When the magnesium interstitial (Mg(i)) in ordered In0.5Al0.5P [P-4m2, tetragonal] is calculated with r2SCAN, against HSE06's band edges, the donor depth below Ec is 0.22 eV and the deepest defect level measured from the nearest band edge is 0.22 eV.